Calculated properties

Crystal	Symmetry	Method	Result
Rb3AgAu3	Cmcm	r2SCAN+rVV10	lowest plasma frequency ω_p along any direction 2.07 eV; maximum plasma frequency over all directions 4.79 eV; plasma energy along the a direction 2.85 eV; Drude plasma frequency for E ∥ b 2.07 eV; Drude plasma frequency for E ∥ c 4.79 eV; v_F (rms) 7.57 10⁵ m/s
Ge1 Hf1 Si1	Cmcm	r2SCAN+rVV10	plasma energy along the a direction 4.50 eV; Drude plasma frequency for E ∥ b 2.52 eV; Drude plasma frequency for E ∥ c 4.77 eV; maximum plasma frequency over all directions 4.77 eV
(111) F1 N1 O1 surface	Pnma	r2SCAN+rVV10	γ_surf 0.16 J m⁻²
(10-11) Mn1 Rh1 Sn1 surface	P63/mmc	DFT (r2SCAN)	γ_surf 1.39 J m⁻²